Simulation summary

crystal & space group & method & enthalpy of formation [eV/atom] \\
\hline
LuPt2Si & Pnma & DFT (r2SCAN) & -1.24 \\
Ti2Ni3Cu2 & C2/m & DFT (r2SCAN) & -0.31 \\
Ba2In5Ge3 & P-4m2 & DFT (r2SCAN) & -0.40 \\
LiMgBrCl$_2$ & P2$_1$/m & r2SCAN+rVV10 & -2.01 \\
AcAl$_2$CrO$_6$ (actinium aluminum chromium oxide) & C2/c & r2SCAN+U & -3.25 \\
Sc$_2$Ni$_4$GaGe$_3$ (scandium nickel gallium germanide) & P$\bar{4}$m2 & DFT (r2SCAN) & -0.61 \\
Sr2Pd4AuSb3 & P-4m2 & DFT (r2SCAN) & -0.78 \\
Y5PtSb2 & Pnma & r2SCAN+rVV10 & -1.13 \\
MgCoB & P4/nmm & DFT (r2SCAN) & -0.16 \\
Cs4VS4 & P42/nmc & r2SCAN+rVV10 & -1.39 \\
ScFeRuP$_2$ (scandium iron ruthenium phosphide) & I$\bar{4}$m2 & DFT (r2SCAN) & -0.90 \\
SrWON$_2$ & Pmc2$_1$ & DFT (r2SCAN) & -1.57 \\
BaCuZnGa2 & I-4m2 & DFT (r2SCAN) & -0.31 \\
Lu2Zn17 & R-3m & DFT (r2SCAN) & -0.24 \\
C$_{12}$H$_{12}$F$_4$O$_8$Zn & P$\bar{1}$ & r2SCAN+rVV10 & -0.74 \\
CmSiO$_4$ & I4$_1$/amd & DFT (r2SCAN) & -2.97 \\